gas-phase reaction SnMe(NMe2)3 + NH3 → Sn(NH2)(NMe2)3 + CH4 / CCSD(T)//PBE0-D3(BJ) (remark: not checked against measurements) / heat of reaction at 298 K (ΔH, negative if exothermic) -20.4 kJ/mol
gas-phase proton-transfer reaction AlCl3 + N2H4 → Al(NH2NH)Cl2 + HCl / r2SCAN-D4//ωB97X-D3(BJ) / heat of reaction ΔH at 298 K 37.5 kJ/mol
gas-phase reaction TaCl4(NiPr2) → TaHCl4 + iPrN=CMe2 / CCSD(T)//PBE0-D3(BJ) (remark: not checked against measurements) / heat of reaction at 298 K (ΔH, negative if exothermic) 194.4 kJ/mol
gas-phase reaction vtms → SiH(CH3)3 + C2H2, vtms: vinyltrimethylsilane, SiC5H12 / ωB97M-V//PBE0-D3(BJ) (remark: not checked against measurements) / ΔH_rxn at 298 K 181.7 kJ/mol